DFT results

formula & theory & height of Ti relative to the top atomic plane of the clean surface [Å] & off-site relaxation distance of titanium [Å] & distance between Ti and the closest Si atom [Å] & net Bader charge of Ti [e] & largest atomic displacement in the host lattice [Å] \\
\hline
Mo/Si-terminated tetragonal MoSi$_{2}$(110) with one Mo atom at 4.6 Å depth replaced by Ti & rev-vdW-DF2 & -4.54 & 0.02 & 2.62 & 1.08 & 0.03 \\